Calculated properties

A (100) slab of 6H-perovskite CaBa₃Sb₂O₉ (2 O termination above O, from the bulk band edges) was studied in HSE06, where its ionisation energy equals 7.21 eV.
An O vacancy (V_O) in Ag₃InAs₂O₈ [C2/m] (4i site at (0.24, 0, 0.1), in equilibrium with the host's decomposition products) was studied in r2SCAN with HSE06 band edges (remark: further charges may be stable; The perfect crystal gains by a distortion that a defect or a carrier set off in another calculation, so it is probably unstable at 0 K, and these numbers are for the undistorted form), where its defect formation energy at mid-gap equals 0.73 eV.